Computed values

PBEsol on HSE06 geometries predicts that Ga replacing Al adjacent to N replacing O (Ga(Al)–N(O)) in theta-Al₂O₃ (charge 0, spin 1/2, on the Al site with 4 O at a mean 1.77 Å and the O site with 3 Al at a mean 1.79 Å, about C1 symmetry, nucleus: Ga with 3 O at 1.82 to 1.86 Å and 1 N at 1.85 Å, part of the defect, 1.85 Å from the atom with the most spin) has a quadrupole coupling eQVzz/h of ⁶⁹Ga of 20.9 MHz and a net spin on the atom (in its Voronoi cell) of 0.002 electrons. ωB97X-D3(BJ) gives gaseous AsCl2(OiPr) (name: dichloro(isopropoxy)arsine) a Hirshfeld charge on the As atom of 0.41 e, a Hirshfeld charge on each Cl atom of -0.15 e and a Hirshfeld charge on the isopropoxo ligand of -0.11 e. rev-vdW-DF2 predicts that the band of the C-Si stretch of SiH3 bonded to C (mixed with the skeletal bend at C bonded to four Si; one mode per cell) at the reacting site after the step SiH4(g) → SiH3* + H* (at the two atoms of one dimer (bare Si and bare C)) on (2×1) reconstruction of clean Si(001) (2.4 nm² supercell) (remark: not checked against measurements; another conformer than in r2SCAN+rVV10; the product may have lower forms) has an infrared intensity (per cell, field normal to the surface) of 0.8 km/mol. GGA-PBEsol gives a single P adatom on Au(111) (remark: the same calculation in r2SCAN+rVV10 missed its lab check on barriers) a hopping diffusion barrier in the easiest direction of 0.383 eV.